Calculated properties

compound; space group; system; method; remark; result; observed
LaCuHf2N4; Cmcm; O on N's site, site 4c at 0 0.44 0.25, in equilibrium with the phases into which the crystal would decompose; r²SCAN with HSE06 band edges; further charges may be stable; "formation energy with Fermi level at valence band top (charge +1) 0.38 eV; formation energy with Fermi level at valence band top (charge 0) 1.38 eV"; -
Ti2VAu; #123; -; r²SCAN + SOC; -; "magnetic anisotropy constant -0.12 MJ/m³; magnetic anisotropy energy -0.047 meV per magnetic atom"; -
Se-Sb glass (32 at.% Sb, balance Se); -; -; DFT-r2SCAN; -; static dielectric constant 17.965; -
Ca2CuAuP2; #187; -; DFT-r2SCAN; -; "field gradient Vzz (Au) 60.5 ×10²¹ V/m²; field gradient's asymmetry (Au) 0.00; quadrupole coupling size (Au) 800 MHz; highest NQR line (Au) 400 MHz"; -
CrPd8Au2; C2/m; -; DFT-r2SCAN; -; "field gradient Vzz (Au) -1.01 ×10²¹ V/m²; field gradient's asymmetry (Au) 0.59"; -
orthorhombic ruthenium ditelluride; -; fluorine on the tellurium site; DD-RSH-CAM; -; "transition level above valence band (0/-1) 0.23 eV; transition level below conduction band (0/-1) 0.72 eV"; -
Sr2Pt4AuSb3; #115; Mössbauer hyperfine parameters of 197Au; DFT-r2SCAN; -; "quadrupole splitting (Au) 0.99 mm/s; field gradient Vzz (Au) 9.38 ×10²¹ V/m²; field gradient's asymmetry (Au) 0.00"; -
Pd2AuSb; #123; -; DFT-r2SCAN; -; "quadrupole coupling size (Au) 81.3 MHz; highest NQR line (Au) 40.7 MHz"; -
chalcopyrite silver aluminum telluride (101)/rhombohedral Bi2GeTe4 (0001) interface; -; -; r²SCAN+rVV10 with HSE06 band edges; this method missed its lab check; "valence offset (film less substrate) -0.09 eV; conduction offset (film less substrate) 1.76 eV"; -
BiCu3S3; P212121; on the r2SCAN structure; G₀W₀@r²SCAN, plus r²SCAN's shift by spin-orbit coupling; -; calculated band gap 1.23 eV; band gap 1.2 eV (wittichenite)
C16H13BrFN3O2S; #2; -; r²SCAN+rVV10 shifted to the HSE06 gap; -; Abbe number 6.2; -
CoRh9Ir2; #123; -; r²SCAN + SOC; -; "magnetic anisotropy constant 1.15 MJ/m³; magnetic anisotropy energy 1.2 meV per magnetic atom"; -
lutetium scandate; #194; positive charge carriers (holes); HSE06 + SOC; -; "highest power factor over relaxation time (300 K) 14 ×10¹⁰ W/(m K² s); highest power factor over relaxation time (600 K) 41 ×10¹⁰ W/(m K² s); highest power factor over relaxation time (900 K) 60 ×10¹⁰ W/(m K² s)"; -
ScRhCuAu; #47; -; DFT-r2SCAN; -; "quadrupole coupling size (Au) 246 MHz; highest NQR line (Au) 125 MHz"; -
Ca4PdSn; #15; -; DFT-r2SCAN; -; "field gradient Vzz (Pd) -9.35 ×10²¹ V/m²; field gradient's asymmetry (Pd) 0.79; quadrupole coupling size (Pd) 149 MHz; highest NQR line (Pd) 40.8 MHz; field gradient Vzz (Sn) 14.5 ×10²¹ V/m²; field gradient's asymmetry (Sn) 0.01"; -
Cd0.1Zn0.9SnAs2; I-42d; random alloy; DFT-HSE06; -; calculated band gap 0.70 eV; -
TlGe3TaO9; #188; 300 K; DFT-r2SCAN; -; lattice thermal conductivity within one 100 nm grain (c) 1.4 W/(m K); -
orthorhombic zirconium tungsten phosphate; -; tungsten-on-zirconium antisite defect, under the most favorable growth conditions for the defect; r²SCAN with HSE06 band edges; -; "formation energy with Fermi level at valence band top (charge +2) -4.58 eV; formation energy with Fermi level at valence band top (charge +1) -1.80 eV; formation energy with Fermi level at valence band top (charge 0) 1.88 eV; formation energy with Fermi level at valence band top (charge -1) 6.37 eV; formation energy with Fermi level at valence band top (charge -2) 11.72 eV"; -
ThBrCl; #156; -; r²SCAN+rVV10; -; net moment 0.00 μB/atom; -
TlGdMo2O8; #164; -; r²SCAN + SOC; -; "magnetic anisotropy constant -0.080 MJ/m³; magnetic anisotropy energy -0.12 meV per magnetic atom"; -
Ag2MgCr2O8; #38; -; DFT-r2SCAN; -; "rms displacement along one axis at 0 K (Ag) 0.047 Å; rms displacement along one axis at 0 K (Mg) 0.063 Å; rms displacement along one axis at 0 K (Cr) 0.045 Å; rms displacement along one axis at 0 K (O) 0.070 Å"; -
RbPtO2; #63; -; r²SCAN shifted to the HSE06 gap; -; direct absorption at 589 nm 35 per μm; -
Y7Ir2Bi2; #44; -; DFT-r2SCAN; -; "field gradient Vzz (Ir) -23.4 ×10²¹ V/m²; field gradient's asymmetry (Ir) 0.94; quadrupole coupling size (Ir) 461 MHz; highest NQR line (Ir) 262 MHz"; -
MnCr2F8; #121; -; r²SCAN+U; -; "rms displacement along one axis at 298 K (Mn) 0.089 Å; rms displacement along one axis at 298 K (Cr) 0.070 Å; rms displacement along one axis at 298 K (F) 0.101 Å"; -
YFeGe2O7; #12; -; r²SCAN + SOC; -; "orbital moments (spins along [0.28 0 1], Fe) 0.015 μB; orbital moments (spins along [1 0 0.03], Fe) 0.014 μB"; -
tetragonal niobium phosphide (001)/orthorhombic iron diselenide (010) interface; -; -; r²SCAN+rVV10; this method failed a lab check: work of separation; work of separation 1.21 J/m²; -
Y5Co2Ir; #140; -; DFT-r2SCAN; -; "quadrupole coupling size (Ir) 379 MHz; highest NQR line (Ir) 192 MHz"; -
Sr5Bi2As; #62; -; r²SCAN+rVV10; -; net moment 0.00 μB/atom; -
4H-cadmium bromide; -; negative charge carriers (e⁻); r²SCAN + SOC; -; highest power factor over relaxation time (with a coefficient of at least 100 microvolt per K, 900 K) 11 ×10¹⁰ W/(m K² s); -
zinc (0001) in contact with N-terminated ditantalum nitride (0001) (ε-Fe2N type); -; -; r²SCAN+rVV10; -; contact angle 36 degrees; -
BaLaCuSeS2; #63; positive charge carriers (holes); HSE06 + SOC; -; "highest power factor over relaxation time (300 K) 7.3 ×10¹⁰ W/(m K² s); highest power factor over relaxation time (600 K) 19 ×10¹⁰ W/(m K² s); highest power factor over relaxation time (900 K) 28 ×10¹⁰ W/(m K² s)"; -
Ba5AuI5; C2/m; -; r²SCAN+rVV10; -; "energy above hull 33 meV/atom; cohesive energy 3.57 eV/atom; states at Fermi level 0.61 per eV per atom; unenhanced Sommerfeld coefficient 15.8 mJ/(mol K²); density 5.08 g/cm³; formation energy with spin-orbit coupling -1.542 eV/atom"; -